Calculated properties

According to RPBE on rescaled r²SCAN geometries, interstitial Br (Br(i)) diffusion in nickel monosilicide (space group Pnma) (in its equilibrium configuration Br kicks out a host Si atom and occupies its site) (remark: not checked against measurements; the small cell strains the interstitial, raising its energy; the small cell strains the saddle, raising its energy; reaching this path from the most stable site may cost more) has a migration barrier for diffusion in three dimensions (without zero-point energy) of 2.07 eV and a migration barrier for diffusion in three dimensions (with zero-point energy from r2SCAN) of 2.07 eV.

At the r²SCAN level, the complex formed by Zr-site La and an O vacancy defect in zircon (ZrSiO4) (charge state -1) (remark: such values missed their lab check) shows an initial-state O 1s binding-energy shift from the perfect crystal (one atom 2.3 Å from the defect's centre) of -0.41 eV, an initial-state O 1s binding-energy shift from the perfect crystal (mean over 2 atoms 2.5 Å from the defect's centre) of -0.52 eV, an initial-state O 1s binding-energy shift from the perfect crystal (mean over 2 atoms 2.6 Å from the defect's centre) of -0.67 eV, an initial-state O 1s binding-energy shift from the perfect crystal (one atom 3.3 Å from the defect's centre, the 3rd highest in value of 3 sorts there) of -0.71 eV, an initial-state O 1s binding-energy shift from the perfect crystal (one atom 3.3 Å from the defect's centre, the 2nd highest in value of 3 sorts there) of -0.58 eV and an initial-state O 1s binding-energy shift from the perfect crystal (mean over 2 atoms 3.3 Å from the defect's centre, the highest in value of 3 sorts there) of -0.10 eV.